Calculated properties

We ran r²SCAN+rVV10 on rescaled rev-vdW-DF2 geometries on Hf in place of one Rh atom 2.2 Å below the Rh(111) surface (remark: the same calculation in rev-vdW-DF2 missed its lab check on pure metals; the slab may have a lower magnetic state) and found that its E<sub>f</sub>(Hf_Rh) with respect to solid Hf and Rh is -3.20 eV and its energy of the impurity at this site relative to the same kind of site 4.3 Å deep (negative means more stable here) is -0.63 eV.

When O-deficient site (V_O) with added F close to the a-HfO<sub>2</sub>/a-In<sub>2</sub>O<sub>3</sub> interface (at a depth of 2.4 Å in amorphous In<sub>2</sub>O<sub>3</sub> from interface 1) is calculated with DFT-r2SCAN (remark: one site in one model; a lower structure may be missing; not checked against measurements), the defect passivation energy, F<sub>2</sub> molecule reference, mid-gap Fermi level of amorphous In<sub>2</sub>O<sub>3</sub> (negative = energy released) is -3.28 eV and the energy change on passivation from HF, evolving 1/2 H<sub>2</sub>, with the Fermi level at midgap of amorphous In<sub>2</sub>O<sub>3</sub> (exothermic < 0) is -0.46 eV.

We ran transition-state theory on r²SCAN+rVV10 on the reaction O-H* + Hf(NMe2)4 → O-Hf(NMe2)3* + HNMe2 (Hf(NMe2)4 = tetrakis(dimethylamido)hafnium) at a full inhibitor layer of (dimethylamino)trimethylsilane (bound by SiMe3(NMe2) + H* → SiC3H9* + C2H7N; 2.7 per nm²) on amorphous MoO<sub>3</sub> with an OH density of 4.1 nm⁻², as a model of native Mo oxide (1.46 nm² periodic slab, gas held at 10 Pa) (remark: not checked against measurements; a surface atom is drawn up, over an unknown barrier; from a constrained structure, not a true saddle; may be too low, as electrons probably enter the slab's coarsely sampled conduction band; one patch of a glass that a learned potential made; the top may be a constrained point on the way into the layer; with estimated vibrations) and found that its activation energy of the reaction from the adsorbed state, from the local Arrhenius slope at 250 °C is 0.75 eV, its log10(A / s⁻¹) for the reaction from the adsorbed state at 250 °C is 11.8, its log10 of the surface reaction rate constant relative to the adsorbed state, k in s⁻¹, T = 250 °C is 4.5, its log10(k<sub>rev</sub>/s⁻¹) at 250 °C is -1.2 and its log10 of the reactive uptake coefficient at 250 °C is -7.9.

When the tetragonal P42/nmc phase of HfO<sub>2</sub> with La (6.25% of cation sites) and Ce (3.12% of cation sites), charge-balanced by vacancies on 1.56% of the O sublattice (fully relaxed, single Hf<sub>29</sub>La<sub>2</sub>CeO<sub>63</sub> SQS) is calculated with r²SCAN+rVV10 (remark: the tetragonal cell is distorted, and is tetragonal only on average), the average Born effective charge of La is 4.27 e, the average Born effective charge of Hf is 5.23 e, the average Born effective charge of Ce is 5.24 e and the average Born effective charge of O is -2.63 e.

When Cu3Au-type TiIr<sub>3</sub> (r²SCAN geometry) is calculated with r²SCAN + SOC + Boltzmann transport with a constant mean free path (remark: not checked against measurements), the transverse orbital magnetoresistance Δρ/ρ at Bλ = 100 T nm (averaged over three axes) is 0.63 %, the transverse orbital magnetoresistance Δρ/ρ at Bλ = 1000 T nm (averaged over three axes) is 27 %, the orbital LMR at B × MFP = 100 T nm (mean of three axes) is 0.23 % and the orbital LMR at B × MFP = 1000 T nm (mean of three axes) is 5.5 %.

When BH<sub>3</sub> adsorbed on Ru(0001) precovered with 1 ML H in fcc hollows (undissociated, 0.99 molecules/nm²) is calculated with rev-vdW-DF2 (remark: not checked against measurements; counts from the monomer, though the vapour can be largely dimers; a bond of the surface opens), the adsorption energy, negative when adsorption is favourable is -1.49 eV.

When a free-standing (011) film of 5 cation layers cut from polar orthorhombic (Pmn21) HfO2 (indexed on a 3.4 × 5.1 × 3.8 Å cell, with 4 H2O taken up on each face per 43 Å² cell, faces named by its polarization as cut) is calculated with PBEsol on r²SCAN+rVV10 geometries (remark: the same calculation in r2SCAN+rVV10 missed its lab check; the film left that phase as it relaxed, and what it became depends on the search; rough, as the bare film leaves this phase), the ΔE per adsorbed H<sub>2</sub>O with respect to the clean film (negative when adsorption is favored) is -1.109 eV.

When the gas-phase dissociative electron attachment e⁻ + SiMe(OMe) → Si(OMe)⁻ + CH3 is calculated with B2GP-PLYP-D3(BJ)//ωB97X-D3(BJ) (remark: not checked against measurements), the reaction threshold energy from thermochemistry at 0 K is 2.68 eV.

We ran DFT-r2SCAN on an O atom (neighbours Ga at 1.90 Å (which has 3 O), In at 2.12 Å (5 O), In at 2.12 Å (5 O); 3.16 Å from the defect) at an O vacancy holding one H (charge -1; as H on metal; the missing O was bonded to 2 In and 1 Ga; nearest metals In at 1.9 Å, In at 2.5 Å, Ga at 3.1 Å, Ga at 3.7 Å and Ga at 3.8 Å) in amorphous InGaZnO4 (remark: not checked against measurements; a learned potential made the glass; it may ionize in a larger cell; metals trap two of the electrons, and in HSE06 such forms are almost never as stable as charge +1; without the cell's charged background, about 0.2 eV higher per unit of positive charge; with the core hole its sign may differ) and found that its initial-state O 1s core-level shift (CLS) from the mean O binding energy in the defect-free film is -0.19 eV and its change in the atom's initial-state O 1s binding energy on introducing the defect is -0.31 eV.

We ran RPBE//rev-vdW-DF2 on the reaction SiHF3* → SiF3* + H* on Si-terminated IrSi(011) (axes b < a < c) (remark: not checked against measurements) and found that its reaction energy for separately adsorbed reactants and products is -0.92 eV.

When SnO2 (P42/mnm) with As on 6.25% of the Sn sites (1.7×10²¹ cm⁻³) (periodic array of neutral dopants, at the undoped r2SCAN lattice, no spin-orbit coupling) is calculated with LAK on r²SCAN geometries (remark: not checked against measurements), the fraction of spectral weight remaining in the unfolded band at the Fermi surface (FS) is 55 %, the fraction of the band's weight on arsenic at the Fermi surface is 21 % and the pre-doping band weight on the replaced atom at E<sub>F</sub> is 3.4 %.

We ran HISS + transition-state theory with a kT/h prefactor on a Ge dangling bond (backed by three Ge) near the interface of GeO2 on Ge(001) (1.5 Å into the Ge from interface 2, total charge 0, reaction: Ge-H → bare Ge + H on a nearby anion) (remark: one path at one site in one model; not checked against measurements) and found that its order of magnitude, log10(k/s⁻¹), of the forward rate with zero-point vibrational energy correction at 125 °C is 2.9 and its order of magnitude, log10(k/s⁻¹), of the forward rate with zero-point vibrational energy correction at 400 °C is 7.2.

When interstitial Mo in wurtzite GaN (P63mc) (in its lowest form at each charge) is calculated with DFT-HSE06 (remark: not checked against measurements), the Fermi level above E<sub>V</sub> at which the stable charge state changes between +2 and +1, for a hydrostatic volume change of -1.5% is 2.409 eV, the Fermi level above E<sub>V</sub> at which the stable charge state changes between +2 and +1, for a hydrostatic volume change of +1.5% is 2.418 eV, the CTL (+2/+1) referenced to the valence band edge, -2% in-plane biaxial strain on (001) is 2.361 eV, the CTL (+2/+1) referenced to the valence band edge, +2% in-plane biaxial strain on (001) is 2.277 eV, the defect level E(+2/+1) − E<sub>v</sub> in the most stable orientation, uniaxially stressed along [100] to -1% strain is 2.395 eV and the defect level E(+2/+1) − E<sub>v</sub> in the most stable orientation, uniaxially stressed along [100] to +1% strain is 2.421 eV.

When a free-standing (111) slab of polar orthorhombic (Pca21) Hf<sub>0.5</sub>Zr<sub>0.5</sub>O<sub>2</sub> with 3 cation layers (polar axis along c, alternating Hf and Zr planes, 4 H<sub>2</sub>O adsorbed per 45 Å² surface cell on each side) is calculated with r²SCAN+rVV10 (remark: not checked against measurements; some molecules are loosely bound and turn easily; sensitive to the arrangement of H; the k-mesh can miss a band edge), the E<sub>vac</sub> − E<sub>CBM</sub>(bulk) at the positive polar face is 0.97 eV and the bulk-based EA of the negatively polarized surface is 3.35 eV.

We ran DFT-r2SCAN on an O atom (bonded to 1 In and 2 Ga; 3.94 Å from the defect) at an O vacancy holding one H (charge +1; as H on metal; the missing O was bonded to 4 Ga; nearest metals Ga at 1.8 Å, Ga at 2.0 Å, Ga at 2.2 Å, Ga at 2.2 Å and Ga at 3.3 Å) in amorphous In-Ga-O with In:Ga = 1:2 (remark: such values missed their lab check; a learned potential made the glass) and found that its ¹⁷O quadrupolar coupling constant C_Q is 5.12 MHz and its EFG asymmetry parameter η is 0.40.

We ran rev-vdW-DF2 on pseudomorphic Cu on Ag(100) (remark: the same calculation in r2SCAN+rVV10 missed its lab check on wetting) and found that its formation energy per atom of monolayer 1 relative to the unstrained bulk metal (negative = wetting) is 0.47 eV, its formation energy per atom of monolayer 2 relative to the unstrained bulk metal is 0.04 eV, its formation energy per atom of monolayer 3 relative to the unstrained bulk metal is 0.07 eV, its Δγ for the first monolayer, bulk-metal reference is 0.90 J/m^2, its mean adatom binding energy in the first ML, gas-phase atom reference (positive = bound) is 3.13 eV and its energy cost per atom of placing the first monolayer in the second layer, with the substrate's top layer above it is -0.29 eV.

When gaseous MoCl (name: molybdenum monochloride) is calculated with CCSD(T)//ωB97X-D3(BJ) (remark: not checked against measurements), the ionisation energy (vertical) is 8.17 eV, the first adiabatic ionization energy is 8.14 eV and the vertical first electron affinity is 1.04 eV.

We ran optB88-vdW on rev-vdW-DF2 geometries on an ordered monolayer of the phosphonic acid C11H25O3P (R-PO(OH)2 → RPO3H* + H*, R = undecyl, H* on a surface anion) on unmodified WO<sub>3</sub>(001) in the monoclinic phase (remark: not checked against measurements; a small difference, which magnifies errors; at one density or more, protons moved, so the layer isn't quite the equation's product) and found that its ΔE<sub>rxn</sub> per additional molecule for a coverage change from 1.84 to 3.69 nm⁻² (exothermic if negative) is -3.3 eV.

When the etch step (*O)3SiF + HF(g) → (*O)2SiF2 + *OH (HF breaking the Si-O back bond) on fluorine-covered α-cristobalite SiO<sub>2</sub>(101) at 4.9 F atoms/nm² (simulation box with 1.63 nm² in-plane area) is calculated with transition-state theory on RPBE//r²SCAN+rVV10 (remark: r2SCAN+rVV10 missed its lab check on barriers), the log base 10 of the number of barrier crossings per second per open site from the gas at 25 °C and 1 Torr is -18.9, the log base 10 of the number of barrier crossings per second per open site from the gas at 250 °C and 1 Torr is -9.7 and the log base 10 of the number of barrier crossings per second per open site from the gas at 600 °C and 1 Torr is -4.8.

When a surface Si atom (bonded to 3 N; 0.5 Å below the surface's top heavy atom; one of 9 alike) of clean (0001) surface of β-Si<sub>3</sub>N<sub>4</sub> is calculated with r²SCAN on r²SCAN+rVV10 geometries (remark: the surface is metastable, as it has a lower form; less sure, as electrons probably drifted into a level that the hole pulls down), the Bader charge of Si with the core hole (hole charge included) is 2.68 e.

We ran DFT-r2SCAN on Sb<sub>Y</sub> in cubic Y<sub>2</sub>O<sub>3</sub> (charge +2, on the Y site with 6 O at 2.28 Å, atom: Y with 6 O at 2.21 to 2.43 Å, 3.5 Å from the defect) and found that its ground-state Bader charge of Y is 2.20 e and its change in Y Bader charge relative to the perfect crystal is 0.00 e.

We ran HSE06 on r²SCAN geometries on an O atom (bonded to 4 In at 2.14 to 2.23 Å) in amorphous phase of In-Ga-Zn-O with 10:1:1 cation stoichiometry (melt-quench model no. 4, without defects) (remark: such values missed their lab check; a learned potential made the glass) and found that its ¹⁷O quadrupolar coupling constant C_Q is 1.47 MHz.

When cleavage of free TaCl<sub>4</sub>(OSiH<sub>3</sub>)⁺ into TaCl<sub>4</sub> and SiH<sub>3</sub>O with the charge remaining on TaCl<sub>4</sub> is calculated with ωB97M-V//ωB97X-D3(BJ) (remark: not checked against measurements), the energy of dissociation at 0 K is 2.03 eV.

We ran LC-ωPBE-D3(BJ)/SMD//B3LYP-D4 on the aqueous cleavage of the Si-N bond of Si(SiH3)(NH2)2-NHSiH3 (a cluster model of silicon-rich nitride) by H3PO4 (plus 3 explicit H2O, etchant conc. 1 M, proceeding associatively on a path other than the lowest found) (remark: this method missed its lab check; rough, as a constrained structure stands in for a saddle; ωB97M-V's Si-N barriers are far below those from measured etch rates) and found that its largest free energy barrier at 25 °C measured from the reactants or any preceding minimum is 65.5 kJ/mol.

We ran r²SCAN ΔSCF on r²SCAN+rVV10 geometries on a Cl atom (bonded to Hf; one of 2 alike) of intact adsorbed HfCl4 on bare (111)-oriented aluminum surface (adsorbed at an areal density of 0.91/nm²) (remark: its lab check passed, but had no case like this) and found that its Fermi-referenced Cl 2p3/2 XPS binding energy calibrated to a single measured peak is 198.57 eV.

We ran PBEsol on HSE06 geometries on the N<sub>O</sub>–N<sub>O</sub> complex in β-Ga<sub>2</sub>O<sub>3</sub> (charge -1, spin 1/2, on the O site with 3 Ga at a mean 1.87 Å and the O site with 3 Ga at a mean 1.87 Å, about C2h symmetry, nucleus: O with 3 Ga at 1.83 to 1.97 Å, 2.95 Å from the atom with the most spin, mean of 4 alike) (remark: this charge is never the stable one) and found that its isotropic ¹⁷O hyperfine constant A<sub>iso</sub> is -1.42 MHz, its ¹⁷O dipolar hyperfine coupling T (A∥ = a<sub>iso</sub> + 2T) is -1.23 MHz, its ¹⁷O quadrupole coupling constant is 5.00 MHz and its atomic spin population (Voronoi partitioning) is 0.006 electrons.

We ran B2GP-PLYP-D3(BJ)//ωB97X-D3(BJ) on the gas-phase electron-impact dissociative ionization RuF(NH<sub>2</sub>) + e⁻ → NH<sub>2</sub>⁺ + RuF + 2e⁻ (remark: not checked against measurements) and found that its reaction threshold energy from thermochemistry at 0 K is 14.45 eV.

We ran transition-state theory on r²SCAN+rVV10 on MoO2Cl2 adsorbed on a full inhibitor layer of 3-hexyne (bound by hexyne → C6H9* + ½ H2; 3.4 per nm²) on Co (0001), bare (1.47 nm² periodic slab, gas held at 10 Pa) (remark: not checked against measurements; with estimated vibrations) and found that its log10 of the fractional coverage of physisorbed or chemisorbed intact molecules in equilibrium with the gas at 400 °C, not counting reactions is -7.7.

We ran DFT-r2SCAN on Cu<sub>Zr</sub> in polar orthorhombic ZrO<sub>2</sub> and found that its shortest Cu–O separation, defect charge -1 is 1.97 Å, its magnitude of the Cu displacement from its lattice site for defect charge -1 is 0.30 Å, its shortest Cu–O separation, defect charge -3 is 1.90 Å and its magnitude of the Cu displacement from its lattice site for defect charge -3 is 0.97 Å.

We ran ωB97M-V//ωB97X-D3(BJ) on the gas-phase dissociation TiCl4(PMe3)⁺ → TiCl3(PMe3)⁺ + Cl (remark: not checked against measurements) and found that its energy of dissociation at 0 K is 1.84 eV.

When a Zn atom (neighbours O at 1.88, 1.92, 1.97 and 2.00 Å; nearest metal Ga at 3.00 Å; 2.52 Å from the defect) at interstitial H (charge +1; as a hydroxyl; nearest metals Ga at 2.5 Å, Ga at 2.5 Å, Zn at 2.5 Å, Zn at 2.5 Å and Ga at 2.6 Å) in amorphous Ga-Zn oxide (Ga:Zn = 5:1) is calculated with HSE06 ΔSCF on r²SCAN geometries (remark: not checked against measurements; a learned potential made the glass; includes a lasting rearrangement of the glass; without the cell's charged background, about 0.2 eV higher per unit of positive charge), the Zn 2p core-level binding energy shift relative to the Zn average in the defect-free film is -0.56 eV.

When GeH<sub>4</sub>(cr) (P212121 molecular crystal, primitive cell of 4 formula units) is calculated with rev-vdW-DF2 (remark: this method missed its lab check on differences between like compounds; this functional's sublimation energies depend on the pseudopotentials), the energy of sublimation in the static-lattice approximation is 19.1 kJ/mol, the enthalpy of sublimation at 298 K is 14.4 kJ/mol, the negative of the intermolecular contribution to the lattice energy (−U<sub>inter</sub>) is 19.2 kJ/mol and the monomer relaxation energy E(optimized) − E(crystal geometry) is 0.0 kJ/mol.